Computed values

According to hybrid DFT (HSE06), rhombohedral BiLiO3 (R-3, #148) has a calculated Eg of 2.9 eV. As measured, BiLiO3 (Pccn) has an optical gap of 1.7 eV (diffuse reflectance). At the r2SCAN+rVV10 level, orthorhombic In3KPt (Pnma, #62) shows a formation enthalpy of -0.4 eV/atom. According to DFT (r2SCAN), trigonal PaRe4Y (P-3m1, #164) has a volume per atom of 19 Å³ per atom. According to DFT (r2SCAN), the (100) surface of Ag7Cd (Fm-3m) has a surface formation energy of 1.0 J/m2.